{"formula": "Gd-Ta co-doped Pbcn HfO2 (3.12 cat.% Gd, 3.12 cat.% Ta)", "case": "stress-free, one quasi-random Hf30GdTaO64 cell", "xc": "PBEsol", "remark": "not checked against measurements", "short lattice constant of the pseudocubic cell [Å]": 4.917, "middle pseudocubic lattice parameter [Å]": 5.205, "maximum pseudocubic lattice parameter [Å]": 5.718}
{"formula": "SiO2 on Si0.5Ge0.5(001) pseudomorphic to Si", "case": "Ge atom (bonded to 1 B at 2.07 Å, 2 Si at 2.43 to 2.44 Å and 1 Ge at 2.44 Å; bonded to the added B; 2.0 Å into the Si0.5Ge0.5 from the interface) at a Si dangling bond (backed by two Si and one Ge, a centre of the Pb family) with B in place of the Si (charge -1; spin moment 1 μB; 1.1 Å into the Si0.5Ge0.5 from the interface) in a stack", "xc": "PBEsol ΔSCF on HSE06 geometries", "remark": "atoms' shifts narrowly missed their lab check; one small model of the interface; the alloy is an ordered stand-in; the mean of any spin-split line", "ΔEB(Ge 2p) relative to the same atom in the defect-free system [eV]": -0.44}
{"formula": "quartz (silica)", "sg": "P3221", "case": "Al_Si center, net spin 2 μB at charge +1 and 1 μB at charge 0", "xc": "HISS", "remark": "this method missed its lab check", "(0/+) charge transition level above the VBM [eV]": 0.74, "(0/+) charge transition level below the CBM [eV]": 8.24}
{"formula": "pre-reaction complex of the gas-phase insertion RhCl3 + SiCl2 → Rh(SiCl3)Cl2", "case": "singlet", "xc": "ωB97X-D3(BJ)", "d(Rh–Cl) for the bond broken by the reaction [Å]": 2.24, "Mayer bond order (MBO) of the Rh–Cl bond cleaved during the reaction": 0.78, "Rh-Si bond distance (bond that forms during the reaction) [Å]": 2.93, "Mayer bond order of the Rh–Si bond formed in the reaction": 0.08, "Si-Cl bond distance (bond that forms during the reaction) [Å]": 2.34, "Mayer bond order of the Si–Cl bond formed in the reaction": 0.68}
{"formula": "rutile (titanium dioxide)", "case": "Al_Ti center, charge 0, spin 1/2, about C1 symmetry, nucleus: O with 1 Al at 1.95 Å and 2 Ti at 2.16 to 2.17 Å, with the most spin", "xc": "HSE06", "isotropic part of the ¹⁷O hyperfine tensor [MHz]": -52.5, "electron–nuclear dipolar coupling constant T for ¹⁷O (A∥ = A_iso + 2T) [MHz]": -131, "¹⁷O CQ [MHz]": -14.3, "asymmetry parameter η": 0.10, "atomic spin population (Voronoi partitioning) [electrons]": 0.883, "Ns↑ − Ns↓ in the atom's PAW sphere [electrons]": 0.013}
{"formula": "aluminum arsenide (AlAs)", "case": "B_Al center, neutral", "xc": "PBEsol", "isotropic on-site force constant of B [eV/Å²]": 9.8}
{"formula": "(0001)-oriented β-Si3N4 covered by NH2 and NH species at respective areal densities of 6.0 and 6.0 per nm²", "case": "etch step (*N)2(*NH)ZrF + HF(g) + H2O(g) → (*N)2ZrF2···*NH2 + H2O(g) (HF adding across the Zr-N back bond (to *NH), with H2O as the proton's relay; Zr in place of the reacting Si atom; the site also has a dative bond to *NH), 1.50 nm² cell", "xc": "RPBE//r²SCAN+rVV10", "remark": "r2SCAN+rVV10 missed its lab check on barriers", "energy barrier from the adsorbed reactants to the transition state [eV]": 0.41, "transition-state energy minus the sum of the isolated reactant energies [eV]": 0.15, "backward activation energy Ea,b (adsorbed products as reference) [eV]": 0.92}
{"formula": "H/Ru(0001) (1 ML, fcc hollow)", "case": "C atom (bonded to 2 C, and to 2 Ru of the surface) of intact adsorbed 3-hexyne, coverage 0.99 per nm²", "xc": "r²SCAN ΔSCF on r²SCAN+rVV10 geometries", "remark": "not checked against measurements; at best metastable, as a reacted form is lower; a bond of the surface opens", "core-level C 1s binding-energy shift (relative to C bonded to 2 C in gaseous hexyne, after adding the adsorbate-free surface's work function) [eV]": -1.07, "initial-state part of the C 1s shift (relative to C bonded to 2 C in gaseous hexyne, after adding the adsorbate-free surface's work function) [eV]": 2.48, "final-state (screening) part of the C 1s shift (relative to C bonded to 2 C in gaseous hexyne, after adding the adsorbate-free surface's work function) [eV]": -3.55}
{"formula": "B/P co-doped amorphous silica (3 B and 2 P per 14 Si, Si28B6P4O75 supercell)", "case": "reaction B-O + H2 → B-H + H-O of one molecule with one B-O bond, at one 1.35 Å bond picked as typical, with the attacked B bonded to 3 O, and the leaving O to 1 B and 1 Si at an angle of 149° to the bond, in the product", "xc": "r²SCAN+rVV10", "remark": "the glass is a bond-switching model; the attacked bond doesn't fully break", "interatomic distance from the attacked B center to the leaving-group O [Å]": 1.62, "distance of the molecule's attacking hydrogen atom from the attacked boron atom [Å]": 1.22, "H···H distance (attacking atom of the molecule to transferred atom) [Å]": 3.00, "distance between the leaving O and the transferred H [Å]": 1.01}
{"formula": "gaseous Cr(OH)2", "case": "name: dihydroxochromium", "xc": "PBE0-D3(BJ)//ωB97X-D3(BJ)", "remark": "not checked against measurements", "IP_vert [eV]": 8.52, "adiabatic IP [eV]": 8.05, "EA_vert [eV]": 0.32, "adiabatic electron affinity (AEA) [eV]": 0.90, "vertical detachment energy of the anion [eV]": 1.33}
{"formula": "Cl at the Σ9 (111)/(-1-15)[1-10] asymmetric tilt grain boundary in fcc Cu", "case": "substituting for Cu, 3.01 solute atoms per nm²", "xc": "LAK + Landauer transport", "remark": "the same calculation in r2SCAN missed its lab check on pure metals' clean boundaries; a lower structure may exist; the solute changed the boundary's structure; may not be converged", "excess specific resistance relative to the clean boundary [fΩ m²]": 0.335, "RA product [fΩ m²]": 0.481, "electron reflection coefficient R (mean), (111) side incidence [%]": 34.7, "electron reflection coefficient R (mean), (-1-15) side incidence [%]": 35.4, "Landauer conductance per unit area [×10¹⁵ S/m²]": 0.7281}
{"formula": "gas-phase insertion pathway from VOCl3 + SiH2 to VO(SiH2Cl)Cl2", "xc": "ωB97X-D3(BJ)", "distance between the V and Cl atoms of the reacting bond in the first reactant [Å]": 2.12, "V-Cl Mayer BO (reacting bond, reactant 1)": 1.12, "Hirshfeld charge q_V in reactant 1 [e]": 0.45}